First-principles data

r2SCAN meta-GGA predicts that an In atom (bonded to 4 O and 1 H; to 4 O without the defect; 1.98 Å from the defect) at an O vacancy holding two H (charge +2; as one H on metal and a hydroxyl; the missing O was bonded to 2 In and 1 Ga; nearest metals Ga at 1.7 Å, In at 2.0 Å, In at 2.3 Å, In at 3.6 Å and Zn at 4.6 Å) in InGaZnO$_{4}$ in a low-density amorphous state at 4.75 g/cm³ (remark: such values missed their lab check, which had only other elements; a learned potential made the glass) has a ¹¹⁵In NQCC (C_Q) of 182 MHz and an EFG tensor asymmetry of 0.88.